1. Al(CH3O) adsorbed on Al-terminated D023-ZrAl3(110): rev-vdW-DF2 shortest bond from adsorbate Al to surface Al 2.53 Å, shortest bond from adsorbate Al to surface Zr 3.44 Å, shortest bond from adsorbate O to surface Al 1.97 Å, C-H bond length within the adsorbate 1.10 Å, Al-O bond length within the adsorbate 1.85 Å, C-O bond length within the adsorbate 1.44 Å
2. Al(CH3)Cl2 adsorbed on Al-terminated NiAl(100): rev-vdW-DF2 shortest bond from adsorbate Al to surface Al 2.54 Å, shortest bond from adsorbate Cl to surface Al 2.34 Å, Al-C bond length within the adsorbate 1.96 Å, C-H bond length within the adsorbate 1.10 Å, Al-Cl bond length within the adsorbate 2.39 Å